[HSE06] cubic Al8SbAs7 (space group F-43m, no. 216), point defect Ta(Al), ordered-alloy host, Wyckoff position 16e, coordinated by 4 As atoms (mean bond length 2.48 Å): shortest Ta–As bond length, q = +2 = 2.49 Å, tantalum displacement from the lattice site in the +2 charge state = 0.05 Å, shortest Ta–As bond length, q = +1 = 2.53 Å, tantalum displacement from the lattice site in the +1 charge state = 0.03 Å, shortest Ta–As bond length, q = 0 = 2.55 Å, tantalum displacement from the lattice site in the 0 charge state = 0.01 Å